- Ti₆IrZn (Pm3̄): r2SCAN meta-GGA wavelength (dip in reflectance) 410 nm, reflectance (dip in reflectance) 46 %
- RbMg4Sb3 (P4/mmm): r2SCAN+rVV10 volume 30.7 Å³/atom
- Y₁₁Sn₁₀ (I4/mmm): r2SCAN meta-GGA bulk modulus 67 GPa
- Sr3Cu3Zn (Cmcm): r2SCAN meta-GGA colour CIELAB (L*) 86, colour CIELAB (a*) -3, colour CIELAB (b*) 8, colour CIELAB (C*) 8